ferroelectric orthorhombic hafnium oxide, N incorporated on the O sublattice (N_{O}), charge +2, spin 1/2, on the O site with 3 Hf at a mean 2.10 Å, about C1 symmetry, nucleus: O with 1 N at 1.39 Å and 3 Hf at 2.21 to 2.42 Å, 1.39 Å from the atom with the most spin / HSE (remark: the electron may be partly the host's own) / ¹⁷O hyperfine coupling (A_xx + A_yy + A_zz)/3: -12.5 MHz / anisotropic part b of the ¹⁷O hyperfine interaction (A∥ = a_iso + 2b): -24.4 MHz / quadrupolar coupling constant χ of oxygen-17: -11.3 MHz / EFG asymmetry parameter η: 0.44 / Voronoi spin population of the atom: 0.131 electrons / atomic s spin population ρ_s (PAW sphere): 0.002 electrons
α-quartz silica [No. 154], N incorporated on the O sublattice (N_{O}), charge 0, spin 1/2, about C1 symmetry, nucleus: O with 2 Si at 1.61 Å, 2.79 Å from the atom with the most spin / r²SCAN on HSE06 geometries (remark: in a test radical the isotropic part was over 25% off the all-electron value) / ¹⁷O hyperfine coupling (A_xx + A_yy + A_zz)/3: 1.08 MHz / anisotropic part b of the ¹⁷O hyperfine interaction (A∥ = a_iso + 2b): -0.78 MHz
α-alumina [No. 167], F–vacancy complex (F_{O}–V_{Al}), charge 0, spin 1, about C1 symmetry, nucleus: O with 4 Al at 1.86 to 2.07 Å, 2.29 Å from the atom with the most spin / DD-PBE0 on HSE06 geometries / ¹⁷O hyperfine coupling (A_xx + A_yy + A_zz)/3: -18.4 MHz / anisotropic part b of the ¹⁷O hyperfine interaction (A∥ = a_iso + 2b): -11.3 MHz / quadrupolar coupling constant χ of oxygen-17: 3.30 MHz / Voronoi spin population of the atom: 0.128 electrons
beta-gallium oxide, Fe incorporated on the Ga sublattice (Fe_{Ga}), charge 0, spin 5/2, on the Ga site with 6 O at a mean 2.00 Å, about Cs symmetry, nucleus: O with 2 Ga at 1.83 to 1.95 Å and 1 Fe at 1.96 Å, 1.96 Å from the atom with the most spin, mean of 2 alike / PBEsol on HSE06 geometries / ¹⁷O hyperfine coupling (A_xx + A_yy + A_zz)/3: -13.3 MHz / anisotropic part b of the ¹⁷O hyperfine interaction (A∥ = a_iso + 2b): -2.13 MHz / quadrupolar coupling constant χ of oxygen-17: 3.97 MHz / Voronoi spin population of the atom: 0.177 electrons